## Cu₃Ho₃Sb₄ in I-43d
r2SCAN results
crystallographic density Dx: 9.05 g/cc
energy above the lowest-energy combination of other phases: -5 meV per atom